Q: What does MACE-MPA-0 (machine-learned potential) give for YAlN$_2$ (P3m1, #156)?
A: The energy of formation is -1.3 eV/atom.

Task: estimate the PBEsol result for Mn$_2$NiCo (C2/m, #12) (7.5 GPa).
Answer: lattice constant a 8.084 Å, lattice constant b 2.402 Å, lattice constant c 4.150 Å, density 9.517 g/cm³, mean distance to the nearest neighbour 2.384 Å and mean distance from the Ni site to its 12 nearest neighbours 2.418 Å